Relaxed structures from a DFT study of Zr on Ta's site at the 1/2⟨111⟩ 71° mixed dislocation in Ta (Im-3m)

They can include metastable forms and reference structures, such as a clean host or a free molecule. Learned potentials proposed many of the starting structures, and made any amorphous part.

The defect in the dipole's cell (Ta413Zr), relaxed in PBEsol with the first 225 atoms held:
414
Lattice="30.8487 0 -0.4737 1.2608 27.9065 0.4453 0 0 8.5265" pbc="T T T"
Ta 30.353 10.195 -0.191
Ta 22.396 5.496 -0.124
Ta 30.56 5.538 -0.113
Ta 26.447 7.771 -0.126
Ta 18.468 7.927 -0.065
Ta 22.48 10.155 -0.084
Ta 14.782 10.532 0.032
Ta 14.874 15.332 0.028
Ta 7.152 10.682 0.148
Ta 10.999 13.112 0.087
Ta 7.092 15.407 0.147
Ta 3.541 8.005 0.234
Ta 10.897 8.396 0.165
Ta 3.28 12.8 0.208
Ta 4.018 3.467 0.433
Ta 8.194 5.916 0.442
Ta 8.321 1.388 0.553
Ta 12.544 3.618 0.685
Ta 25.112 5.465 0.83
Ta 16.938 5.655 0.817
Ta 29.119 7.811 0.797
Ta 25.105 10.104 0.831
Ta 21.11 7.844 0.857
Ta 17.312 10.373 0.935
Ta 13.34 8.198 1.018
Ta 13.573 13.009 0.996
Ta 13.613 17.757 0.997
Ta 9.647 20.142 1.04
Ta 5.534 22.376 1.026
Ta 9.606 24.735 1.019
Ta 5.402 26.893 0.951
Ta 6.077 8.172 1.098
Ta 9.707 10.812 1.052
Ta 5.829 12.969 1.112
Ta 9.69 15.467 1.05
Ta 5.74 17.719 1.105
Ta 13.751 26.983 1.077
Ta 2.086 10.318 1.183
Ta 2.459 5.63 1.303
Ta 2.677 1.157 1.415
Ta 6.875 3.611 1.431
Ta 11.108 1.388 1.567
Ta 15.388 3.482 1.689
Ta 11.217 5.923 1.664
Ta 27.736 10.117 1.745
Ta 27.831 5.48 1.782
Ta 19.676 5.563 1.765
Ta 23.771 7.785 1.788
Ta 19.88 10.25 1.843
Ta 15.867 8.04 1.885
Ta 8.526 8.387 1.937
Ta 16.119 12.861 1.906
Ta 8.203 26.988 1.936
Ta 12.26 10.707 1.957
Ta 8.401 13.1 2.016
Ta 12.291 15.434 1.957
Ta 8.356 17.796 2.011
Ta 12.322 20.127 1.968
Ta 8.263 22.433 1.974
Ta 12.353 24.729 1.994
Ta 4.626 10.489 2.079
Ta 0.728 12.636 2.148
Ta 4.515 15.278 2.082
Ta 0.925 7.888 2.187
Ta 1.184 3.33 2.306
Ta 5.258 5.752 2.266
Ta 5.515 1.293 2.397
Ta 9.711 3.66 2.478
Ta 13.907 1.295 2.568
Ta 22.396 5.496 2.718
Ta 30.56 5.538 2.73
Ta 14.147 5.773 2.69
Ta 26.447 7.771 2.716
Ta 30.353 10.195 2.651
Ta 18.468 7.927 2.778
Ta 22.48 10.155 2.758
Ta 14.782 10.532 2.874
Ta 10.998 13.112 2.929
Ta 14.874 15.332 2.871
Ta 10.988 17.809 2.925
Ta 10.982 22.448 2.926
Ta 6.848 24.683 2.892
Ta 10.978 27.022 2.926
Ta 10.897 8.396 3.007
Ta 7.152 10.682 2.99
Ta 7.092 15.407 2.989
Ta 6.974 20.103 2.959
Ta 3.541 8.005 3.076
Ta 3.28 12.8 3.051
Ta 4.018 3.467 3.275
Ta 8.194 5.916 3.284
Ta 8.321 1.388 3.396
Ta 12.544 3.618 3.527
Ta 29.119 7.81 3.639
Ta 25.112 5.465 3.672
Ta 16.938 5.655 3.659
Ta 21.11 7.844 3.699
Ta 25.105 10.104 3.673
Ta 17.312 10.373 3.777
Ta 13.573 13.009 3.838
Ta 13.613 17.757 3.839
Ta 5.402 26.893 3.793
Ta 6.078 8.172 3.94
Ta 13.341 8.199 3.86
Ta 9.707 10.812 3.894
Ta 9.69 15.466 3.893
Ta 5.74 17.719 3.947
Ta 9.647 20.142 3.882
Ta 5.534 22.376 3.869
Ta 9.606 24.735 3.861
Ta 13.751 26.983 3.919
Ta 2.086 10.318 4.026
Ta 5.829 12.969 3.954
Ta 2.459 5.63 4.145
Ta 2.677 1.157 4.257
Ta 6.875 3.611 4.273
Ta 11.108 1.388 4.409
Ta 15.388 3.482 4.531
Ta 11.216 5.923 4.506
Ta 27.831 5.48 4.624
Ta 19.676 5.563 4.607
Ta 23.771 7.785 4.63
Ta 27.736 10.117 4.587
Ta 15.867 8.04 4.727
Ta 19.88 10.25 4.685
Ta 16.119 12.861 4.748
Ta 8.527 8.387 4.779
Ta 12.26 10.707 4.799
Ta 12.291 15.434 4.799
Ta 12.322 20.127 4.81
Ta 8.263 22.433 4.816
Ta 12.353 24.729 4.836
Ta 8.203 26.988 4.778
Ta 4.626 10.489 4.921
Ta 8.401 13.1 4.858
Ta 4.515 15.278 4.924
Ta 8.356 17.796 4.853
Ta 0.925 7.888 5.029
Ta 0.728 12.636 4.99
Ta 1.184 3.33 5.148
Ta 5.258 5.752 5.108
Ta 5.515 1.293 5.239
Ta 9.711 3.66 5.32
Ta 13.907 1.295 5.41
Ta 14.147 5.773 5.532
Ta 30.353 10.195 5.493
Ta 22.396 5.496 5.561
Ta 30.56 5.538 5.572
Ta 26.447 7.771 5.558
Ta 18.468 7.927 5.62
Ta 22.48 10.155 5.601
Ta 14.782 10.532 5.716
Ta 14.874 15.332 5.713
Ta 6.848 24.683 5.734
Ta 10.897 8.396 5.849
Ta 7.152 10.682 5.833
Ta 10.999 13.113 5.771
Ta 7.092 15.407 5.831
Ta 10.988 17.809 5.767
Ta 6.974 20.103 5.801
Ta 10.982 22.448 5.768
Ta 10.978 27.022 5.768
Ta 3.541 8.005 5.918
Ta 3.28 12.8 5.893
Ta 4.018 3.467 6.117
Ta 8.194 5.916 6.127
Ta 8.321 1.388 6.238
Ta 12.544 3.618 6.369
Ta 25.112 5.465 6.514
Ta 16.938 5.655 6.501
Ta 21.11 7.843 6.541
Ta 29.119 7.811 6.482
Ta 25.105 10.104 6.515
Ta 17.312 10.373 6.619
Ta 5.402 26.893 6.635
Ta 13.341 8.198 6.702
Ta 9.707 10.812 6.736
Ta 13.573 13.009 6.68
Ta 9.69 15.467 6.735
Ta 13.613 17.757 6.681
Ta 9.647 20.142 6.724
Ta 5.534 22.376 6.711
Ta 9.606 24.735 6.703
Ta 6.077 8.172 6.782
Ta 5.829 12.969 6.796
Ta 5.74 17.719 6.789
Ta 13.751 26.983 6.761
Ta 2.086 10.318 6.868
Ta 2.459 5.63 6.987
Ta 2.677 1.157 7.099
Ta 6.875 3.611 7.115
Ta 11.108 1.388 7.251
Ta 11.217 5.923 7.347
Ta 15.388 3.482 7.373
Ta 19.676 5.563 7.45
Ta 27.736 10.117 7.43
Ta 27.831 5.48 7.467
Ta 23.771 7.785 7.473
Ta 19.88 10.25 7.527
Ta 15.867 8.04 7.57
Ta 8.527 8.387 7.621
Ta 12.26 10.707 7.641
Ta 16.119 12.861 7.591
Ta 12.291 15.434 7.642
Ta 8.203 26.988 7.62
Ta 8.401 13.1 7.7
Ta 8.356 17.796 7.695
Ta 12.322 20.127 7.653
Ta 8.263 22.433 7.659
Ta 12.353 24.729 7.678
Ta 4.626 10.49 7.763
Ta 0.728 12.636 7.832
Ta 4.515 15.278 7.767
Ta 0.925 7.888 7.871
Ta 1.184 3.33 7.99
Ta 5.258 5.752 7.95
Ta 5.515 1.293 8.081
Ta 9.712 3.66 8.162
Ta 13.907 1.295 8.252
Ta 14.147 5.772 8.374
Ta 10.988 17.809 8.61
Ta 6.974 20.103 8.643
Ta 10.982 22.448 8.611
Ta 6.848 24.683 8.577
Ta 10.978 27.022 8.611
Ta 22.345 0.932 -0.16
Ta 18.21 3.347 -0.179
Ta 30.263 14.949 -0.2
Ta 26.487 3.181 -0.103
Ta 26.404 12.444 -0.139
Ta 22.514 14.89 -0.082
Ta 30.694 1.026 -0.035
Ta 18.658 12.71 -0.026
Ta 19.15 22.256 0.098
Ta 19.363 26.751 0.207
Ta 23.535 24.325 0.252
Ta 27.779 26.536 0.368
Ta 28.014 22.018 0.496
Ta 16.731 1.162 0.712
Ta 25.116 0.896 0.834
Ta 20.987 3.244 0.793
Ta 29.002 12.508 0.766
Ta 25.094 14.788 0.826
Ta 28.936 17.242 0.764
Ta 25.16 19.454 0.766
Ta 29.245 3.233 0.865
Ta 21.216 12.575 0.886
Ta 17.429 15.197 0.941
Ta 21.297 17.368 0.883
Ta 17.618 19.985 0.978
Ta 13.696 22.417 1.038
Ta 1.244 24.457 0.957
Ta 1.701 19.908 1.147
Ta 21.939 22.133 1.072
Ta 17.881 24.566 1.096
Ta 1.961 15.115 1.178
Ta 22.186 26.621 1.198
Ta 26.399 24.257 1.303
Ta 30.589 26.63 1.363
Ta 30.863 22.166 1.495
Ta 19.551 1.027 1.694
Ta 27.693 14.813 1.738
Ta 31.46 17.428 1.672
Ta 27.89 0.928 1.824
Ta 23.74 3.183 1.765
Ta 23.802 12.473 1.799
Ta 23.82 17.179 1.8
Ta 27.541 19.547 1.804
Ta 19.968 15.046 1.85
Ta 16.209 17.662 1.913
Ta 20.216 19.867 1.871
Ta 4.066 24.585 1.926
Ta 4.318 20.023 2.04
Ta 16.415 22.35 1.991
Ta 20.705 24.43 2.072
Ta 16.543 26.885 2.067
Ta 24.91 21.974 2.159
Ta 24.987 26.526 2.197
Ta 29.24 24.311 2.334
Ta 30.262 14.95 2.642
Ta 30.001 19.751 2.642
Ta 22.343 0.928 2.684
Ta 26.487 3.18 2.739
Ta 18.21 3.347 2.663
Ta 26.404 12.445 2.704
Ta 26.384 17.095 2.695
Ta 22.741 19.707 2.738
Ta 30.693 1.024 2.806
Ta 18.658 12.711 2.816
Ta 22.516 14.893 2.761
Ta 18.774 17.537 2.822
Ta 2.573 26.761 2.818
Ta 14.981 20.069 2.898
Ta 2.793 22.283 2.927
Ta 19.15 22.256 2.939
Ta 3.154 17.595 3.044
Ta 15.105 24.669 2.965
Ta 19.363 26.75 3.05
Ta 23.551 24.29 3.079
Ta 27.774 26.527 3.207
Ta 27.94 22.009 3.328
Ta 16.731 1.161 3.554
Ta 20.987 3.245 3.635
Ta 29.002 12.508 3.608
Ta 28.936 17.242 3.605
Ta 25.178 19.474 3.595
Ta 25.114 0.891 3.675
Ta 29.245 3.232 3.707
Ta 21.217 12.576 3.729
Ta 25.095 14.79 3.667
Ta 21.3 17.372 3.724
Ta 17.429 15.197 3.783
Ta 17.62 19.986 3.82
Ta 1.241 24.452 3.8
Ta 21.935 22.138 3.912
Ta 13.696 22.417 3.88
Ta 17.883 24.565 3.937
Ta 1.961 15.115 4.02
Ta 1.699 19.908 3.988
Ta 22.186 26.616 4.037
Ta 26.388 24.248 4.14
Ta 30.586 26.625 4.203
Ta 30.857 22.165 4.338
Ta 19.551 1.027 4.536
Ta 31.459 17.428 4.513
Ta 23.739 3.184 4.606
Ta 23.802 12.473 4.641
Ta 27.694 14.814 4.58
Ta 23.823 17.182 4.641
Ta 27.891 0.928 4.666
Ta 19.969 15.046 4.692
Ta 27.552 19.542 4.658
Ta 20.215 19.867 4.713
Ta 16.21 17.662 4.755
Ta 16.414 22.351 4.834
Ta 4.066 24.585 4.769
Ta 4.318 20.023 4.882
Ta 24.866 21.967 4.892
Ta 20.703 24.43 4.915
Ta 16.543 26.885 4.908
Ta 24.986 26.524 5.039
Ta 29.24 24.312 5.176
Ta 22.342 0.931 5.525
Ta 18.21 3.347 5.505
Ta 26.404 12.444 5.546
Ta 30.263 14.949 5.485
Ta 26.385 17.09 5.539
Ta 30.01 19.747 5.487
Ta 30.694 1.026 5.648
Ta 26.487 3.18 5.581
Ta 22.515 14.891 5.602
Ta 22.735 19.705 5.578
Ta 18.658 12.711 5.658
Ta 18.773 17.535 5.664
Ta 14.98 20.069 5.741
Ta 2.574 26.761 5.659
Ta 2.794 22.282 5.769
Ta 19.146 22.256 5.781
Ta 15.105 24.669 5.808
Ta 3.155 17.595 5.886
Ta 23.554 24.296 5.913
Ta 19.362 26.752 5.891
Ta 27.782 26.539 6.046
Ta 27.98 22.011 6.17
Ta 16.731 1.162 6.396
Ta 28.935 17.242 6.447
Ta 25.169 19.456 6.424
Ta 25.114 0.896 6.52
Ta 20.988 3.245 6.477
Ta 29.245 3.233 6.549
Ta 29.002 12.508 6.451
Ta 25.095 14.788 6.509
Ta 21.216 12.575 6.57
Ta 17.428 15.197 6.625
Ta 21.298 17.368 6.566
Ta 1.246 24.454 6.642
Ta 17.616 19.984 6.662
Ta 21.912 22.141 6.749
Ta 13.696 22.417 6.722
Ta 1.704 19.907 6.831
Ta 17.882 24.567 6.781
Ta 1.962 15.115 6.862
Ta 22.186 26.619 6.879
Ta 26.433 24.299 6.975
Ta 30.592 26.631 7.047
Ta 30.865 22.167 7.18
Ta 19.551 1.029 7.377
Ta 23.74 3.185 7.449
Ta 27.694 14.813 7.422
Ta 31.46 17.428 7.356
Ta 27.893 0.932 7.51
Ta 23.801 12.472 7.483
Ta 19.966 15.044 7.534
Ta 23.821 17.174 7.483
Ta 27.541 19.542 7.497
Ta 16.209 17.661 7.598
Ta 20.21 19.867 7.555
Ta 4.067 24.586 7.611
Ta 4.319 20.023 7.725
Ta 16.414 22.351 7.676
Zr 24.953 21.971 7.795
Ta 20.703 24.432 7.758
Ta 16.543 26.886 7.751
Ta 24.987 26.525 7.882
Ta 29.25 24.32 8.017
Ta 30.005 19.751 8.327
Ta 26.383 17.09 8.381
Ta 22.722 19.681 8.416
Ta 18.772 17.535 8.506
Ta 2.575 26.762 8.501
Ta 14.98 20.069 8.583
Ta 2.795 22.284 8.611
Ta 15.105 24.669 8.649
Ta 3.155 17.595 8.728

The defect in the dipole's cell (Ta413Zr), relaxed in PBEsol with the first 225 atoms held:
414
Lattice="30.8487 0 -0.4737 1.2608 27.9065 0.4453 0 0 8.5265" pbc="T T T"
Ta 30.353 10.195 -0.191
Ta 22.396 5.496 -0.124
Ta 30.56 5.538 -0.113
Ta 26.447 7.771 -0.126
Ta 18.468 7.927 -0.065
Ta 22.48 10.155 -0.084
Ta 30.692 1.021 -0.037
Ta 14.782 10.532 0.032
Ta 7.152 10.682 0.148
Ta 10.999 13.112 0.087
Ta 7.092 15.407 0.147
Ta 3.541 8.005 0.234
Ta 10.897 8.396 0.165
Ta 3.28 12.8 0.208
Ta 4.018 3.467 0.433
Ta 8.194 5.916 0.442
Ta 8.321 1.388 0.553
Ta 12.544 3.618 0.685
Ta 25.112 5.465 0.83
Ta 16.938 5.655 0.817
Ta 29.119 7.811 0.797
Ta 25.105 10.104 0.831
Ta 29 12.507 0.767
Ta 29.246 3.231 0.864
Ta 21.11 7.844 0.857
Ta 17.312 10.373 0.935
Ta 13.34 8.198 1.018
Ta 13.573 13.009 0.996
Ta 9.647 20.142 1.04
Ta 5.534 22.376 1.026
Ta 9.606 24.735 1.019
Ta 5.402 26.893 0.951
Ta 6.077 8.172 1.098
Ta 9.707 10.812 1.052
Ta 5.829 12.969 1.112
Ta 9.69 15.467 1.05
Ta 5.74 17.719 1.105
Ta 2.086 10.318 1.183
Ta 1.963 15.114 1.179
Ta 2.459 5.63 1.303
Ta 2.677 1.157 1.415
Ta 6.875 3.611 1.431
Ta 11.108 1.388 1.567
Ta 11.217 5.923 1.664
Ta 27.736 10.117 1.745
Ta 27.831 5.48 1.782
Ta 19.676 5.563 1.765
Ta 23.771 7.785 1.788
Ta 19.88 10.25 1.843
Ta 15.867 8.04 1.885
Ta 8.526 8.387 1.937
Ta 4.061 24.584 1.924
Ta 8.203 26.988 1.936
Ta 12.26 10.707 1.957
Ta 8.401 13.1 2.016
Ta 12.291 15.434 1.957
Ta 8.356 17.796 2.011
Ta 4.319 20.026 2.043
Ta 8.263 22.433 1.974
Ta 4.626 10.489 2.079
Ta 0.728 12.636 2.148
Ta 4.515 15.278 2.082
Ta 0.925 7.888 2.187
Ta 1.184 3.33 2.306
Ta 5.258 5.752 2.266
Ta 5.515 1.293 2.397
Ta 9.711 3.66 2.478
Ta 22.396 5.496 2.718
Ta 30.56 5.538 2.73
Ta 14.147 5.773 2.69
Ta 26.447 7.771 2.716
Ta 30.353 10.195 2.651
Ta 30.692 1.021 2.806
Ta 18.468 7.927 2.778
Ta 22.48 10.155 2.758
Ta 2.568 26.757 2.815
Ta 14.782 10.532 2.874
Ta 10.998 13.112 2.929
Ta 10.988 17.809 2.925
Ta 2.786 22.284 2.927
Ta 6.848 24.683 2.892
Ta 10.978 27.022 2.926
Ta 10.897 8.396 3.007
Ta 7.152 10.682 2.99
Ta 7.092 15.407 2.989
Ta 3.157 17.596 3.046
Ta 6.974 20.103 2.959
Ta 3.541 8.005 3.076
Ta 3.28 12.8 3.051
Ta 4.018 3.467 3.275
Ta 8.194 5.916 3.284
Ta 8.321 1.388 3.396
Ta 12.544 3.618 3.527
Ta 29.119 7.81 3.639
Ta 29 12.507 3.609
Ta 29.246 3.231 3.706
Ta 25.112 5.465 3.672
Ta 16.938 5.655 3.659
Ta 21.11 7.844 3.699
Ta 25.105 10.104 3.673
Ta 17.312 10.373 3.777
Ta 13.573 13.009 3.838
Ta 5.402 26.893 3.793
Ta 6.078 8.172 3.94
Ta 13.341 8.199 3.86
Ta 9.707 10.812 3.894
Ta 9.69 15.466 3.893
Ta 5.74 17.719 3.947
Ta 9.647 20.142 3.882
Ta 5.534 22.376 3.869
Ta 9.606 24.735 3.861
Ta 2.086 10.318 4.026
Ta 5.829 12.969 3.954
Ta 1.963 15.114 4.021
Ta 2.459 5.63 4.145
Ta 2.677 1.157 4.257
Ta 6.875 3.611 4.273
Ta 11.108 1.388 4.409
Ta 11.216 5.923 4.506
Ta 27.831 5.48 4.624
Ta 19.676 5.563 4.607
Ta 23.771 7.785 4.63
Ta 27.736 10.117 4.587
Ta 15.867 8.04 4.727
Ta 19.88 10.25 4.685
Ta 8.527 8.387 4.779
Ta 12.26 10.707 4.799
Ta 12.291 15.434 4.799
Ta 8.263 22.433 4.816
Ta 4.061 24.584 4.767
Ta 8.203 26.988 4.778
Ta 4.626 10.489 4.921
Ta 8.401 13.1 4.858
Ta 4.515 15.278 4.924
Ta 8.356 17.796 4.853
Ta 4.319 20.026 4.885
Ta 0.925 7.888 5.029
Ta 0.728 12.636 4.99
Ta 1.184 3.33 5.148
Ta 5.258 5.752 5.108
Ta 5.515 1.293 5.239
Ta 9.711 3.66 5.32
Ta 14.147 5.773 5.532
Ta 30.353 10.195 5.493
Ta 30.692 1.021 5.648
Ta 22.396 5.496 5.561
Ta 30.56 5.538 5.572
Ta 26.447 7.771 5.558
Ta 18.468 7.927 5.62
Ta 22.48 10.155 5.601
Ta 14.782 10.532 5.716
Ta 6.848 24.683 5.734
Ta 2.568 26.757 5.657
Ta 10.897 8.396 5.849
Ta 7.152 10.682 5.833
Ta 10.999 13.113 5.771
Ta 7.092 15.407 5.831
Ta 10.988 17.809 5.767
Ta 6.974 20.103 5.801
Ta 2.786 22.284 5.769
Ta 10.978 27.022 5.768
Ta 3.541 8.005 5.918
Ta 3.28 12.8 5.893
Ta 3.157 17.596 5.889
Ta 4.018 3.467 6.117
Ta 8.194 5.916 6.127
Ta 8.321 1.388 6.238
Ta 12.544 3.618 6.369
Ta 29.246 3.231 6.548
Ta 25.112 5.465 6.514
Ta 16.938 5.655 6.501
Ta 21.11 7.843 6.541
Ta 29.119 7.811 6.482
Ta 25.105 10.104 6.515
Ta 29 12.507 6.451
Ta 17.312 10.373 6.619
Ta 5.402 26.893 6.635
Ta 13.341 8.198 6.702
Ta 9.707 10.812 6.736
Ta 13.573 13.009 6.68
Ta 9.69 15.467 6.735
Ta 9.647 20.142 6.724
Ta 5.534 22.376 6.711
Ta 9.606 24.735 6.703
Ta 6.077 8.172 6.782
Ta 5.829 12.969 6.796
Ta 5.74 17.719 6.789
Ta 2.086 10.318 6.868
Ta 1.963 15.114 6.864
Ta 2.459 5.63 6.987
Ta 2.677 1.157 7.099
Ta 6.875 3.611 7.115
Ta 11.108 1.388 7.251
Ta 11.217 5.923 7.347
Ta 19.676 5.563 7.45
Ta 27.736 10.117 7.43
Ta 27.831 5.48 7.467
Ta 23.771 7.785 7.473
Ta 19.88 10.25 7.527
Ta 15.867 8.04 7.57
Ta 8.527 8.387 7.621
Ta 12.26 10.707 7.641
Ta 12.291 15.434 7.642
Ta 4.061 24.584 7.609
Ta 8.203 26.988 7.62
Ta 8.401 13.1 7.7
Ta 8.356 17.796 7.695
Ta 4.319 20.026 7.727
Ta 8.263 22.433 7.659
Ta 4.626 10.49 7.763
Ta 0.728 12.636 7.832
Ta 4.515 15.278 7.767
Ta 0.925 7.888 7.871
Ta 1.184 3.33 7.99
Ta 5.258 5.752 7.95
Ta 5.515 1.293 8.081
Ta 9.712 3.66 8.162
Ta 14.147 5.772 8.374
Ta 2.568 26.757 8.5
Ta 10.988 17.809 8.61
Ta 6.974 20.103 8.643
Ta 2.786 22.284 8.612
Ta 6.848 24.683 8.577
Ta 10.978 27.022 8.611
Ta 3.157 17.596 8.731
Ta 22.341 0.934 -0.152
Ta 18.21 3.346 -0.178
Ta 30.261 14.949 -0.198
Ta 26.487 3.183 -0.103
Ta 26.406 12.449 -0.139
Ta 22.516 14.878 -0.091
Ta 18.655 12.704 -0.028
Ta 14.866 15.329 0.027
Ta 19.147 22.251 0.093
Ta 19.374 26.741 0.211
Ta 23.627 24.34 0.251
Ta 27.793 26.543 0.37
Ta 27.961 22.01 0.499
Ta 16.736 1.157 0.711
Ta 25.118 0.903 0.839
Ta 20.987 3.245 0.794
Ta 25.1 14.8 0.823
Ta 28.927 17.244 0.764
Ta 25.111 19.544 0.771
Ta 21.218 12.568 0.883
Ta 17.418 15.189 0.935
Ta 21.282 17.323 0.873
Ta 13.605 17.758 0.996
Ta 17.608 19.979 0.965
Ta 13.699 22.421 1.038
Ta 1.24 24.45 0.961
Ta 1.697 19.906 1.149
Zr 22.081 22.092 1.072
Ta 17.898 24.557 1.098
Ta 13.756 26.982 1.078
Ta 22.196 26.607 1.203
Ta 26.436 24.279 1.302
Ta 30.592 26.63 1.365
Ta 30.852 22.161 1.495
Ta 19.556 1.026 1.695
Ta 15.39 3.48 1.69
Ta 27.693 14.821 1.739
Ta 31.458 17.43 1.676
Ta 27.895 0.934 1.826
Ta 23.739 3.188 1.767
Ta 23.805 12.473 1.795
Ta 19.961 15.027 1.844
Ta 23.819 17.174 1.786
Ta 27.514 19.546 1.812
Ta 16.114 12.857 1.906
Ta 16.197 17.659 1.907
Ta 20.183 19.815 1.853
Ta 12.319 20.13 1.967
Ta 16.423 22.348 1.988
Ta 12.355 24.731 1.994
Ta 20.711 24.444 2.099
Ta 16.552 26.88 2.069
Ta 25.088 22.017 2.183
Ta 24.998 26.538 2.206
Ta 29.251 24.319 2.34
Ta 13.91 1.293 2.569
Ta 30.261 14.95 2.644
Ta 29.989 19.749 2.644
Ta 22.344 0.935 2.689
Ta 26.488 3.183 2.74
Ta 18.21 3.345 2.664
Ta 26.405 12.45 2.703
Ta 26.379 17.115 2.699
Ta 22.705 19.635 2.712
Ta 18.655 12.704 2.814
Ta 22.517 14.878 2.752
Ta 18.754 17.515 2.813
Ta 14.866 15.331 2.869
Ta 14.977 20.072 2.895
Ta 19.168 22.244 2.942
Ta 10.982 22.45 2.926
Ta 15.113 24.666 2.966
Ta 23.581 24.304 3.107
Ta 19.372 26.747 3.055
Ta 27.789 26.542 3.215
Ta 27.96 22.014 3.342
Ta 16.735 1.156 3.555
Ta 20.986 3.244 3.637
Ta 28.929 17.245 3.607
Ta 25.146 19.51 3.611
Ta 25.116 0.899 3.679
Ta 21.218 12.569 3.726
Ta 25.1 14.8 3.665
Ta 21.286 17.338 3.712
Ta 17.42 15.189 3.778
Ta 13.606 17.759 3.838
Ta 17.613 19.979 3.808
Ta 1.238 24.45 3.803
Ta 13.699 22.42 3.879
Ta 17.901 24.557 3.939
Ta 13.755 26.981 3.921
Ta 1.693 19.906 3.989
Ta 21.99 22.116 3.961
Ta 22.195 26.613 4.043
Ta 26.413 24.265 4.144
Ta 30.59 26.628 4.208
Ta 30.848 22.161 4.338
Ta 19.553 1.023 4.54
Ta 15.39 3.48 4.532
Ta 31.459 17.429 4.518
Ta 23.739 3.187 4.609
Ta 23.805 12.474 4.636
Ta 27.693 14.821 4.581
Ta 23.823 17.174 4.626
Ta 27.892 0.932 4.667
Ta 16.114 12.857 4.748
Ta 19.963 15.031 4.687
Ta 27.532 19.544 4.659
Ta 20.201 19.848 4.693
Ta 16.2 17.66 4.75
Ta 12.318 20.13 4.809
Ta 16.422 22.349 4.83
Ta 12.355 24.73 4.836
Ta 20.723 24.419 4.924
Ta 16.552 26.879 4.912
Ta 24.938 21.996 4.995
Ta 24.992 26.53 5.043
Ta 29.241 24.311 5.183
Ta 13.91 1.292 5.411
Ta 22.342 0.93 5.53
Ta 18.21 3.346 5.506
Ta 26.406 12.449 5.545
Ta 30.261 14.949 5.486
Ta 26.38 17.115 5.543
Ta 22.716 19.646 5.535
Ta 29.996 19.747 5.489
Ta 26.487 3.183 5.581
Ta 22.518 14.879 5.592
Ta 18.655 12.705 5.656
Ta 14.866 15.33 5.711
Ta 18.757 17.519 5.652
Ta 14.977 20.073 5.737
Ta 19.169 22.246 5.783
Ta 10.981 22.45 5.768
Ta 15.115 24.666 5.808
Ta 23.571 24.293 5.945
Ta 19.37 26.744 5.897
Ta 27.785 26.536 6.052
Ta 27.934 22.005 6.187
Ta 16.736 1.156 6.397
Ta 28.93 17.242 6.449
Ta 25.118 0.899 6.521
Ta 20.986 3.244 6.478
Ta 25.1 14.799 6.508
Ta 25.154 19.522 6.45
Ta 21.218 12.568 6.567
Ta 17.419 15.19 6.62
Ta 21.289 17.336 6.556
Ta 17.607 19.978 6.649
Ta 1.238 24.449 6.645
Ta 13.606 17.759 6.679
Ta 21.989 22.096 6.713
Ta 13.699 22.42 6.722
Ta 1.697 19.906 6.833
Ta 17.9 24.554 6.783
Ta 13.755 26.981 6.762
Ta 22.191 26.612 6.886
Ta 26.418 24.271 6.985
Ta 30.589 26.627 7.049
Ta 30.849 22.159 7.18
Ta 19.552 1.024 7.382
Ta 15.39 3.48 7.374
Ta 27.693 14.822 7.424
Ta 31.458 17.428 7.36
Ta 27.895 0.933 7.509
Ta 23.739 3.186 7.451
Ta 23.805 12.473 7.479
Ta 19.961 15.026 7.527
Ta 23.829 17.166 7.467
Ta 27.529 19.538 7.509
Ta 20.187 19.845 7.53
Ta 16.114 12.857 7.59
Ta 16.198 17.658 7.592
Ta 12.318 20.13 7.651
Ta 16.419 22.348 7.671
Ta 12.355 24.73 7.678
Ta 24.984 22.009 7.829
Ta 20.731 24.416 7.758
Ta 16.552 26.88 7.753
Ta 25.001 26.542 7.883
Ta 29.25 24.312 8.024
Ta 13.91 1.292 8.253
Ta 22.682 19.589 8.349
Ta 29.996 19.747 8.331
Ta 26.377 17.118 8.387
Ta 18.754 17.516 8.495
Ta 14.976 20.071 8.58
Ta 10.981 22.45 8.61
Ta 15.113 24.667 8.651
